DFT results

hydrogen diffusion along the Σ=5 (001) twist boundary of face-centred cubic Cu
functional: DFT (r2SCAN)
remark: this method missed its lab check
migration barrier of the interstitial H (along [310]): 0.26 eV
migration barrier of the interstitial H (along [-130]): 0.26 eV